gas-phase dissociative ionization e⁻ + WCpH2 → WCpH + H⁺ + 2 e⁻ | PBE0-D3(BJ)//ωB97X-D3(BJ) (remark: not checked against measurements; a ground state's spin is unsure) | thermochemical threshold at 0 K 16.57 eV
the gas-phase ion-pair formation e⁻ + Al(NH3) → Al⁻ + NH3⁺ + e⁻ | PBE0-D3(BJ)//ωB97X-D3(BJ) (remark: not checked against measurements; a structure keeps a stray imaginary mode) | thermochemical threshold at 0 K 10.08 eV